Calculated properties

Compound; Symmetry; Method; Remark; E_f [eV/atom]
Zn5SSe2Te2; R3m, no. 160; PBE; -; -0.6
In3P2As; P3m1, no. 156; PBE; -; -0.2
Ta3NbP4; Pmm2, no. 25; SCAN; doubtful: it includes the strain energy of another functional's geometry; -1.0
ZrFePdSi2; I-4m2, no. 119; PBE; -; -0.7
Hf2IrAgSn2; R3m, no. 160; LDA; -; -0.5
Zr3Nb2N5; R-3m, no. 166; r²SCAN; -; -1.7
Ti4SiC; Imma; PBE; -; -0.3
Ca5Ni2VO10; I4/mmm, no. 139; PBE+U; -; -2.4
Co4HfTaSi4; Cmmm, no. 65; RPBE; -; -0.6
ScRh6C2Se2; Pm, no. 6; PET-MAD-S 1.6 (machine-learned potential); -; -0.2
Co5Pd; Amm2; PET-OMat-S (machine-learned potential); -; 0.0
HfTiSi2O8; I-4m2, no. 119; PW91; doubtful: it includes the strain energy of another functional's geometry; -2.9
HfZr3N4; Cmmm, no. 65; LDA; doubtful: it includes the strain energy of another functional's geometry; -2.2
Sn2MgO3; Cmm2, no. 35; SevenNet-0 (machine-learned potential); -; -1.6
ScYAl2O6; Fm-3m, no. 225; MACE-MPA-0 (machine-learned potential); -; -3.2
NaBa2Ta3O10; P4/mmm, no. 123; optB86b-vdW; doubtful: it includes the strain energy of another functional's geometry; -3.0
KFeF3; Pm-3m; LDA; -; -2.6
CsAlSTe; Pmm2, no. 25; PBE; -; -0.8
Hf2Si3Ge5; I-4m2, no. 119; PET-MAD-S 1.6 (machine-learned potential); -; 0.3
YNbO4; P21, no. 4; r²SCAN; doubtful: it includes the strain energy of another functional's geometry; -3.4
Cu2CaO2; I41/amd; MACE-MPA-0 (machine-learned potential); -; -1.5
TiWSiGe; Pmm2, no. 25; PET-OMAD-S (machine-learned potential); -; -0.3
BiSbS3; Pnma; PBEsol; -; -0.3
MnFeCoNi; Pmm2; PBE; "not the ground state; doubtful: it includes the strain energy of another functional's geometry"; 0.1